DFT results

amorphous C47Si46H7 at 2.672 g/cm³ was studied in r²SCAN+rVV10 (remark: a learned potential made the glass), where its scalar pressure P equals -7.1 GPa.

Within r²SCAN+rVV10, amorphous SiB4.2C4.8 (mass density 2.847 g cm⁻³) (remark: a learned potential made the glass; the glass is under strong stress) is found to have a scalar pressure P of 12.2 GPa.